Computed values

r²SCAN gives hexagonal ZrPo [P63/mmc, no. 194] a C44 of 67.40 GPa, a νH of 0.246, a polycrystalline P-wave velocity of 3.969 km s⁻¹, an isotropic aggregate VS of 2.304 km s⁻¹ and a θD from elastic constants of 255.2 K.